We ran SevenNet-0+D3(BJ) (machine-learned potential) on Sb2SSeI2 (Pmn21) (remark: without LO-TO splitting) and found that its highest-frequency Γ mode without LO–TO splitting is 266 cm⁻¹.